Simulation summary

[BEEF-vdW on rev-vdW-DF2 geometries] adsorbate-free Cu(111) surface, ordered monolayer of the carboxylic acid C7H6O2 (R-COOH → RCOO* + ½ H2, R = phenyl), 4.55 molecules per nm², 2 per cell (remark: this kind of calculation missed its lab check; such changes were mostly too negative): ΔWF upon coating = -1.20 eV
[BEEF-vdW on rev-vdW-DF2 geometries] bare Mo(110), ordered monolayer of the amine C10H6F17N (R-NH2 → RNH2*, R = 1H,1H,2H,2H-perfluorodecyl), 2.38 molecules per nm², 1 per cell (remark: this kind of calculation missed its lab check; such changes were mostly too negative): ΔWF upon coating = -1.00 eV
[rev-vdW-DF2] adsorbate-free W(110) surface, ordered monolayer of the phosphonic acid C11H25O4P (R-PO(OH)2 → RPO3H* + ½ H2, R = 11-hydroxyundecyl), 4.04 molecules per nm², 2 per cell (remark: this kind of calculation missed its lab check; such changes were mostly too negative): ΔWF upon coating = -3.09 eV
[BEEF-vdW on rev-vdW-DF2 geometries] bare α-Al2O3(0001), ordered monolayer of the carboxylic acid C7H6O2 (R-COOH → RCOO* + H*, R = phenyl, H* on a surface anion), 3.41 molecules per nm², 2 per cell (remark: this kind of calculation missed its lab check; such changes were mostly too negative): ΔΦ (vacuum level shift, no band bending) = -1.20 eV
[BEEF-vdW on rev-vdW-DF2 geometries] bare m-HfO2(001) surface, ordered monolayer of the carboxylic acid C13H26O2 (R-COOH → RCOO* + H*, R = dodecyl, H* on a surface anion), 3.79 molecules per nm², 1 per cell (remark: this kind of calculation missed its lab check; such changes were mostly too negative; includes a rearrangement of the surface): ΔΦ (vacuum level shift, no band bending) = -1.75 eV
[r²SCAN+rVV10 on rev-vdW-DF2 geometries] bare (111)-oriented Cu2O surface, ordered monolayer of the thiol C12H10S (R-SH → RS* + H*, R = biphenyl-4-yl, H* on a surface anion), 3.23 molecules per nm², 1 per cell (remark: this kind of calculation missed its lab check; such changes were mostly too negative; a non-stoichiometric surface may be more stable; includes a rearrangement of the surface): ΔΦ (vacuum level shift, no band bending) = -1.22 eV
[BEEF-vdW on rev-vdW-DF2 geometries] adsorbate-free Co(0001) surface, ordered monolayer of the carboxylic acid C9H18O2 (R-COOH → RCOO* + ½ H2, R = octyl), 4.76 molecules per nm², 1 per cell (remark: this kind of calculation missed its lab check; such changes were mostly too negative): ΔWF upon coating = -1.48 eV
[BEEF-vdW on rev-vdW-DF2 geometries] bare anatase TiO2(101), ordered monolayer of the carboxylic acid C12H24O2 (R-COOH → RCOO* + H*, R = undecyl, H* on a surface anion), 2.58 molecules per nm², 1 per cell (remark: this kind of calculation missed its lab check; such changes were mostly too negative): ΔΦ (vacuum level shift, no band bending) = -1.35 eV
[optB88-vdW on rev-vdW-DF2 geometries] adsorbate-free Ru(0001) surface, ordered monolayer of the carboxylic acid C3H6O2 (R-COOH → RCOO* + ½ H2, R = ethyl), 4.54 molecules per nm², 2 per cell (remark: this kind of calculation missed its lab check; such changes were mostly too negative; noisy by about 0.05 eV): ΔWF upon coating = -1.61 eV